Computed values

Calculations on Zr substituting for Ta (site 2 of 4) in Ta4Nb4AsP7 (Cm) (1 in 8) with PET-OMat-S (machine-learned potential) yield a ΔE_sub of -0.6 eV. Calculations on a (100)-oriented film of Ti2Nb3Ru5 (around 13 Å thick, {211} surface in the parent cubic setting) with r2SCAN yield a DOS near EF (about ±0.2 eV) of 0.674 states/eV per atom. With LDA, we obtain for CaLa2Ni4Ga2(110) (C2/m, #12) (thickness t = 7.6 Å) an E_vac − EF of 3.1 eV. With BLYP, we obtain for the (10-10) surface of PdAu3Cu2In3 (P-62m) (13.2 Å film) a computed band-gap energy of 0.0 eV. With mBEEF, we obtain for Rh8Cu (I4/mmm) (remark: doubtful: it includes the strain energy of another functional's geometry) a formation energy per atom of 0.1 eV/atom. With PET-OMat-S (machine-learned potential), we obtain for Fe2CoPtB2(110) (Fmm2, #42) (thickness t = 3.7 Å) a specific surface energy of 1.9 J/m². With PBEsol, we obtain for Cs2K3CuBi2 (R3m, #160) a bulk modulus B0 of 14 GPa. With LDA, we obtain for ScZrRuIn(110) (P4mm, #99) (thickness t = 9.1 Å) an E_vac − EF of 4.2 eV.